According to HISS, a Si dangling bond (backed by three C) with added SH near the interface of SiO2 on the polar faces of 4H-SiC (model 3) (depth 0.7 Å in the 4H-SiC, SiO2 on Si-face (0001), interface 1) (remark: one site in one model; one charge is only metastable; a lower structure may be missing; the carrier is trapped on other atoms nearby; its depth differs with its charge; the same calculation in HSE06 missed its lab check) has a Fermi level above the 4H-SiC VBM at which charge states 0 and -1 have equal formation energy of 3.91 eV.
According to HISS, V_C near the Al2O3/4H-SiC(0001) interface (1.4 Å deep in 4H-SiC from interface 1, Al2O3 on the (0001) Si face, 4-fold Si-coordinated site) (remark: one site in one model; a metastable level in HSE06; the same calculation in HSE06 missed its lab check) has a Fermi level above the 4H-SiC VBM at which charge states 0 and -1 have equal formation energy of 3.59 eV and a Fermi level above the 4H-SiC VBM at which charge states -1 and -2 have equal formation energy of 3.10 eV.